Formula; Symmetry; System; Method; Remark; Result
bcc tantalum; -; shear strain of +4.5% between the [110] and [001] directions; DFT-r2SCAN; doubtful; energy relative to the unstrained structure 8.441 meV per atom
rhombohedral Mg2Cd3S3Te2; No. 160; uniaxial strain ε = +0.8% along [11-20]; DFT-r2SCAN; -; "energy relative to the unstrained structure 0.262 meV per atom; stress along the uniaxial loading direction (positive for tension) 0.370 GPa"
chalcopyrite zinc tin arsenide; -; uniaxial strain ε = -1.6% along [001]; DFT-r2SCAN; -; "energy relative to the unstrained structure 1.258 meV per atom; stress along the uniaxial loading direction (positive for tension) -0.996 GPa"
beta-Si3N4; P63/m; +1.5% biaxial strain in the (0001) plane, other dimensions held; DFT-r2SCAN; -; "energy relative to the unstrained structure 9.034 meV per atom; ⟨σ_∥⟩ (tension positive) 9.027 GPa"